First-principles data

formula  symmetry  system  method  remark  result
μ-Nb7Co6  -  biaxially strained by -2% in the (0001) plane  GGA-PBEsol  -  strain normal to the (0001) plane 1.709 %
Mo1 Nb1 O5  Amm2, orthorhombic  -  HSEsol  -  largest spin moment on one atom 0.381 μB
distrontium nitride  R-3m, rhombohedral  -0.5% strain applied along the [0001] axis  r²SCAN  -  density of states within about 0.2 eV of the Fermi level 0.294 states/eV per atom; mean Fermi velocity 5.082 10⁵ m/s; energy relative to the unstrained cell 0.119 meV/atom; uniaxial stress, positive in tension -0.225 GPa
As1 Mg1 Na1  P4/nmm, tetragonal  -0.5% strain applied along the [100] axis  GGA-PBEsol  without LO-TO splitting  highest zone-center phonon 311 cm⁻¹